Sr₃AlO₄F (I4/mcm, no. 140) by Boltzmann equation in r²SCAN → average κL at room temperature (BTE, r2SCAN) 1.87 W/(m K), smallest eigenvalue of the κL tensor at room temperature (r2SCAN-BTE) 1.77 W/(m K), anisotropy factor κ_lat(max)/κ_lat(min) at room temperature from the BTE with the r2SCAN meta-GGA 1.09, mean ratio of phonon line width to phonon frequency at room temperature (DFT-BTE, r2SCAN) 5.56 %, relative coherence contribution to the lattice thermal conductivity at room temperature (BTE, r2SCAN) 25.77 %
rhombohedral Bi2Te3 (R-3m), temperature: 300, grain: 20 by Boltzmann equation in r²SCAN+rVV10 → average κL at room temperature (BTE, r2SCAN) 1.72 W/(m K), smallest eigenvalue of the κL tensor at room temperature (r2SCAN-BTE) 0.75 W/(m K), anisotropy factor κ_lat(max)/κ_lat(min) at room temperature from the BTE with the r2SCAN meta-GGA 2.93, mean ratio of phonon line width to phonon frequency at room temperature (DFT-BTE, r2SCAN) 2.10 %, relative coherence contribution to the lattice thermal conductivity at room temperature (BTE, r2SCAN) 5.02 %, direction-averaged κL (r2SCAN, 300 K, 20 nm grains) 0.836 W/(m K); vs experiment: thermal conductivity = 3 W/(m K) (tetradymite, 300 K)
ordered Cd₀.₂₅Zn₀.₇₅S (I4̄2m, no. 121), temperature: 300 by Boltzmann equation in r²SCAN+rVV10 → average κL at room temperature (BTE, r2SCAN) 13.51 W/(m K), smallest eigenvalue of the κL tensor at room temperature (r2SCAN-BTE) 12.04 W/(m K), anisotropy factor κ_lat(max)/κ_lat(min) at room temperature from the BTE with the r2SCAN meta-GGA 1.18, mean ratio of phonon line width to phonon frequency at room temperature (DFT-BTE, r2SCAN) 1.26 %, relative coherence contribution to the lattice thermal conductivity at room temperature (BTE, r2SCAN) 1.23 %
Sc₂OSe₂ (P2₁/c, no. 14), temperature: 300 by Boltzmann equation in r²SCAN → average κL at room temperature (BTE, r2SCAN) 3.35 W/(m K), smallest eigenvalue of the κL tensor at room temperature (r2SCAN-BTE) 3.05 W/(m K), anisotropy factor κ_lat(max)/κ_lat(min) at room temperature from the BTE with the r2SCAN meta-GGA 1.20, mode-averaged phonon linewidth normalized by frequency at room temperature with the r2SCAN meta-GGA 1.8 %, proportion of the phonon thermal conductivity due to interband tunnelling at room temperature in r2SCAN 9.24 %